Computed values

Formula & Symmetry & Case & Theory & Remark & Surface energy γ [J/m²] \\
\hline
Ag$_2$Cd$_2$P$_3$S$_9$(001) surface & C2 & - & DFT-r2SCAN & - & 0.04 \\
CeSn$_3$O$_8$(211) surface & P2/c & - & DFT-r2SCAN & - & 1.23 \\
ScO(100) surface & Fm$\bar{3}$m & - & DFT-r2SCAN & - & 1.08 \\
Mn$_3$CoAs$_3$(110) surface & Pnma & - & DFT-r2SCAN & - & 0.76 \\
MgB$_2$C$_2$(110) surface & Pmc2$_1$ & - & DFT-r2SCAN & - & 1.47 \\
Sr$_3$LaZr$_4$AsO$_{11}$(110) surface & P2$_1$ & - & DFT-r2SCAN & may be polar & 1.23 \\
SmScS$_3$(121) surface & Pnma & another cut & DFT-r2SCAN & - & 0.81 \\
Fe$_5$SiN$_6$(100) surface & C2 & - & DFT-r2SCAN & - & 1.81 \\
γ-Ni$_{31}$Si$_{12}$(0001) surface & - & no spin & DFT-r2SCAN & - & 2.11 \\
Ti$_3$BeGe$_4$Sb$_2$(001) surface & P4/nmm & - & DFT-r2SCAN & - & 0.88 \\
CuAlSi$_2$As$_4$(001) surface & I$\bar{4}$ & - & DFT-r2SCAN & may be polar & 0.94 \\
Ba$_3$Sn(PF$_6$)$_8$(101) surface & Cm & - & r²SCAN+rVV10 & - & 0.28 \\